We ran r2SCAN+rVV10 on Mg25SnSe27 (Cm) and found that its ΔEf is -1.4 eV atom⁻¹.